Y3Mg3AgAu2 (10-10) surface in No. 189, terminated by Mg over Au | r²SCAN | work function 3.60 eV
D022 NbAl3 in I4/mmm, (101) surface, ending in Al over Al and Nb | r²SCAN | work function 3.78 eV